Computed values

[DFT-r2SCAN] barium bromapatite (Ba5P3O12Br): mean Bader basin volume (Ba) = 24.2 Å³, mean Bader basin volume (P) = 2.9 Å³, mean Bader basin volume (O) = 16.4 Å³, mean Bader basin volume (Br) = 32.4 Å³
[DFT-r2SCAN] bcc Dy: mean Bader charge (Dy) = 0.00 e
[DFT-r2SCAN] Sn3Ag2Sr2 (No. 63): reflectance (450 nm) = 51 %, reflectance (550 nm) = 51 %, reflectance (633 nm) = 47 %, reflectance (650 nm) = 45 %
[r2SCAN+rVV10] Ga2Cu2Te3S (No. 5): hole mass (at 20° from the normal to the ab plane) = 0.23 m_e, hole mass (along b) = 0.57 m_e, hole mass (at 20° from a) = 1.6 m_e
[r2SCAN+U+rVV10] CoOHF (No. 160): volume = 10.2 Å³ per atom
[DFT-r2SCAN] ZnRh3W2 (No. 123): reflectance (450 nm) = 59 %, reflectance (550 nm) = 61 %, reflectance (633 nm) = 61 %, reflectance (650 nm) = 61 %
[DFT-r2SCAN] NiNbP8 (No. 163): bulk modulus = 126 GPa
[r2SCAN+rVV10 shifted to the HSE06 gap] C10H12CuN8O (P-1): onset of direct absorption at 1 per μm = 3.23 eV, calculated onset above band gap = 0.01 eV, onset of direct absorption at 10 per μm = 4.07 eV, direct absorption at 589 nm = 0.00 per μm, efficiency of an ideal solar cell 0.5 μm thick by direct absorption = 1.2 %
[DFT-r2SCAN] Y4Ni3Pt (Pm): nearest neighbours (Ni–Ni) = 2.51 Å, nearest neighbours (Ni–Pt) = 2.63 Å, nearest neighbours (Y–Ni) = 2.84 Å
[r2SCAN+rVV10] Sn3Te2S (No. 15): nearest neighbours (Sn–S) = 2.85 Å, nearest neighbours (Sn–Te) = 3.05 Å
[r2SCAN+U] CoAgF3 (No. 167): mean Bader basin volume (Ag) = 18.1 Å³, mean Bader basin volume (Co) = 8.9 Å³, mean Bader basin volume (F) = 12.0 Å³
[DFT-r2SCAN] Zn2FeCr (No. 99): plasma frequency = 3.85 eV, rms Fermi velocity = 4.49 ×10⁵ m/s, resistivity times mean free path = 16.9 ×10⁻¹⁶ Ω m², lowest plasma frequency = 2.92 eV, highest plasma frequency = 4.24 eV, resistivity times mean free path along best axis = 14.3 ×10⁻¹⁶ Ω m²